Simulation summary

c-Si, point defect Y_Si, defect charge of -1 by r2SCAN (remark: such values missed their lab check; one k-point can split like atoms by about 0.3 eV; the frozen core may make Si's shifts 10 to 20% too large) => initial-state shift in Si 2p core-electron binding energy (ΔCEBE) from its perfect-crystal value, for a single atom 1.4 Å from the defect center -0.31 eV, initial-state shift in Si 2p core-electron binding energy (ΔCEBE) from its perfect-crystal value, for a single atom 2.4 Å from the defect center -0.10 eV, initial-state Si 2p core-level binding-energy shift relative to the perfect crystal, averaged over 2 atoms 2.5 Å from the defect center -0.13 eV, initial-state Si 2p BE shift vs. pristine bulk (one atom at 3.8 Å from the defect center, lower-valued of 2 distinct environments there) -1.02 eV, initial-state ΔEB(Si 2p) w.r.t. perfect crystal (avg. of 2 atoms at r = 3.8 Å from defect center, higher-valued of 2 site types at this r) -0.10 eV, initial-state ΔEB(Si 2p) w.r.t. perfect crystal (avg. of 2 atoms at r = 3.9 Å from defect center, lower-valued of 2 site types at this r) -1.05 eV
4H-SiC (P63mc), V_C-H_i pair, 4H structure, charge state +3, at the carbon site coordinated by 4 silicon atoms at 1.89 Å by r2SCAN (remark: such values missed their lab check; the frozen core may make Si's shifts 10 to 20% too large) => initial-state shift in Si 2p core-electron binding energy (ΔCEBE) from its perfect-crystal value, for a single atom 1.9 Å from the defect center 1.70 eV, initial-state Si 2p core-level binding-energy shift relative to the perfect crystal, averaged over 2 atoms 2.2 Å from the defect center 1.93 eV, initial-state shift in Si 2p core-electron binding energy (ΔCEBE) from its perfect-crystal value, for a single atom 2.4 Å from the defect center 1.99 eV, initial-state shift in Si 2p core-electron binding energy (ΔCEBE) from its perfect-crystal value, for a single atom 3.1 Å from the defect center 1.29 eV